DFT results

Crystal & Space group & Case & Theory & Formation energy [eV] \\
\hline
BiPd$_2$O$_4$ & P-1, no. 2 & neutral vacancy on the O sublattice, O-rich growth conditions & DFT (r2SCAN) & 1.95 \\
Sc$_{11}$Ge$_{10}$ & I4/mmm, no. 139 & neutral vacancy on the Sc sublattice, Sc-rich growth conditions & DFT (r2SCAN) & 2.47 \\
calcite-type InBO3 & R-3c & neutral O vacancy, O-rich & r²SCANh & 6.01 \\
MgIrSb & F-43m, no. 216 & neutral vacancy on the Mg sublattice, Mg-rich growth conditions & DFT (r2SCAN) & 1.98 \\
HgIn$_2$S$_4$ thiospinel & - & neutral vacancy on the In sublattice, In-rich growth conditions & DFT (r2SCAN) & 4.36 \\
antiperovskite Ca$_3$GeN & - & neutral vacancy on the N sublattice, N-rich growth conditions & DFT (r2SCAN) & 1.36 \\
cubic Laves phase YCo$_2$ & - & neutral vacancy on the Y sublattice, Y-rich growth conditions & DFT (r2SCAN) & 0.78 \\
tetragonal TlInTe$_2$ & - & neutral vacancy on the In sublattice, In-rich growth conditions & r²SCAN+rVV10 & 2.76 \\
BaCrReO$_6$ & P312, no. 149 & neutral vacancy on the O sublattice, O-rich growth conditions & DFT (r2SCAN) & 3.91 \\
CaLaGa$_3$O$_7$ & Cmm2, no. 35 & neutral vacancy on the O sublattice, O-rich growth conditions & hybrid DFT (HSE06) & 3.88 \\
AgHgO2 & P-1 & neutral O vacancy, O-rich & DFT (r2SCAN) & 1.08 \\
HgCd$_4$S$_5$ & Cmc2$_1$, no. 36 & neutral vacancy on the Cd sublattice, Cd-rich growth conditions & DFT (r2SCAN) & 3.86 \\
BaBiAs$_2$ & C2/m, no. 12 & neutral vacancy on the Bi sublattice, Bi-rich growth conditions & r²SCAN+rVV10 & 1.21 \\
Y$_2$MgIr$_2$ & P4/mbm, no. 127 & neutral vacancy on the Y sublattice, Y-rich growth conditions & DFT (r2SCAN) & 3.62 \\
cubic double perovskite Ba$_2$MgWO$_6$ & - & neutral vacancy on the W sublattice, W-rich growth conditions & r²SCAN+U & 15.60 \\
SnVO$_4$ & P-1, no. 2 & neutral vacancy on the vanadium sublattice, V-rich growth conditions & r²SCAN+U & 8.16 \\
LaSbTe & P4/nmm, no. 129 & neutral vacancy on the Te sublattice, Te-rich growth conditions & r²SCAN+rVV10 & 2.46 \\
KSbO3-type Bi$_3$Ru$_3$O$_{11}$ & - & neutral vacancy on the O sublattice, O-rich growth conditions & DFT (r2SCAN) & 2.19 \\
Bi$_6$FeNb$_3$O$_{18}$ & P1, no. 1 & neutral vacancy on the O sublattice, O-rich growth conditions & DFT (r2SCAN) & 3.60 \\
CuInI$_4$ & I-4, no. 82 & neutral vacancy on the I sublattice, I-rich growth conditions & r²SCAN+rVV10 & 2.05 \\
Ag$_2$Al$_2$Te$_3$Se & C2, no. 5 & neutral vacancy on the Ag sublattice, Ag-rich growth conditions & r²SCAN+rVV10 & 0.62 \\
Ca$_2$PtN$_2$ & I4/mmm, no. 139 & neutral vacancy on the N sublattice, N-rich growth conditions & DFT (r2SCAN) & 1.53 \\
In$_2$GeSe & I-42d, no. 122 & neutral vacancy on the Se sublattice, Se-rich growth conditions & r²SCAN+rVV10 & 3.01 \\
GaAlN$_2$ & Pna2$_1$, no. 33 & neutral vacancy on the Al sublattice, Al-rich growth conditions & DFT (r2SCAN) & 9.50 \\